Compound & System & Theory & Remark & Length of the newly formed Zr–O bond in the product [Å] \\
\hline
amorphous SiO2 with a surface OH density of 4.1 nm⁻² & reaction O-H* + (O)2Zr(NEtMe)2* → (O)3Zr(NEtMe)* + HNEtMe (later ligand exchange; following O-H* + Zr(NEtMe)4 → O-Zr(NEtMe)3* + HNEtMe and then O-H* + O-Zr(NEtMe)3* → (O)2Zr(NEtMe)2* + HNEtMe; the grafted Zr is bonded to two O of the surface), 1.45 nm² cell & r2SCAN+rVV10 & may be largely strain; one patch of a glass that a learned potential made & 2.00 \\